First-principles data

At the r2SCAN on r2SCAN+rVV10 geometries level, an O atom (bonded to C and Si, and to Rh of the surface; one of 3 alike) of intact adsorbed Si(OEt)4 on bare Rh(111) slab (coverage 1.01 per nm²) (remark: the hole is probably overscreened in this small cell) shows a final-state partial charge on O from Bader analysis, including the charge of the core hole of -0.82 e and an extra electrons in the adsorbate's Bader volumes with the core hole relative to the ground state (overestimate of charge transfer) of 0.41. According to HSE06, Va(Mg) in rock-salt magnesium oxide (charge -1, spin 1/2, about C4v symmetry, nucleus: O with 5 Mg at 1.99 to 2.06 Å, 3.06 Å from the atom with the most spin, mean of 4 alike) (remark: HSE06, which gave the structure, may spread the hole too far) has an isotropic hyperfine parameter a for ¹⁷O of -2.94 MHz, an A_dip(¹⁷O) (A∥ = A_iso + 2A_dip) of -5.20 MHz, a quadrupolar coupling constant χ of oxygen-17 of 1.16 MHz, an asymmetry parameter η of 0.42, a net unpaired spin inside the atomic Voronoi polyhedron of 0.029 electrons and a s contribution to the site's PAW-sphere spin magnetisation of 0.001 electrons. At the r2SCAN level, B at the Σ13 (510)[001] symmetric tilt grain boundary in bcc Mo (most stable interstitial site, one solute atom per 0.76 nm²) (remark: this method missed its lab check) shows an E_seg relative to an interstitial site in bulk Mo (negative if bound) of -3.96 eV. According to LAK on r2SCAN geometries, a Ga atom (bonded to 4 O; 3.24 Å from the defect) at an O vacancy (charge +2; the missing O was bonded to 1 In, 1 Ga and 1 Zn; nearest metals Zn at 2.4 Å, In at 2.9 Å, Ga at 3.2 Å, Ga at 3.3 Å and Ga at 3.4 Å) in In-Ga-Zn oxide (amorphous, 1:3:2 metal atomic ratio) (remark: such values missed their lab check; a learned potential made the glass) has a gallium-71 quadrupolar coupling C_Q of -28.6 MHz. According to ωB97X-D3(BJ), gaseous SiOFBr⁻ (doublet, anion of: bromofluorooxosilicon) has a ZPE of 0.186 eV. According to PBEsol ΔSCF on r2SCAN geometries, a nearest-neighbor Va(O)–Al(Ge) pair in rutile germania (P4_2/mnm, no. 136) (charge +1, atom: Ge with 5 O at 1.77 to 1.88 Å, 2.1 Å from the defect) (remark: such values missed their lab check) has a Ge 2p core-electron binding energy shift (ΔCEBE) relative to the pristine lattice of 0.65 eV. At the HSE06//r2SCAN+rVV10 level, OH/H-terminated Si(100)-(2×1), one OH and one H per dimer with the OH all on one side of the row, with 1.7 OH per nm² replaced by Cl (1.18 nm² cell) (remark: r2SCAN+rVV10 missed its lab check on level shifts) shows a valence band maximum of the slab's upper half relative to vacuum of -5.82 eV and a conduction band edge of the slab's upper half on the absolute (vacuum) scale of -4.03 eV. According to harmonic transition-state theory on RPBE//rev-vdW-DF2, the reaction CuH* + H* → Cu* + H2* on Al-terminated θ-CuAl2(001) (remark: the saddle is only one stage's, and another may be higher; a lower minimum lies just before the saddle; DFT didn't follow the whole path) has a log10 of the forward rate coefficient in s⁻¹ per surface site at 200 °C, for unit coverages of the reactants of 5.9, a log10 of the forward rate coefficient in s⁻¹ per surface site at 300 °C, for unit coverages of the reactants of 7.2 and a log10 of the forward rate coefficient in s⁻¹ per surface site at 400 °C, for unit coverages of the reactants of 8.2.